Computed values

Calculations on Al2MgZn3 (C2/c) with DFT-r2SCAN yield an elastic constant (C44) of 37.2 GPa, an elastic constant (C55) of 36.7 GPa, an elastic constant (C66) of 26.5 GPa, an elastic constant (C15) of 4.7 GPa, an elastic constant (C25) of -8.5 GPa and an elastic constant (C35) of -0.7 GPa.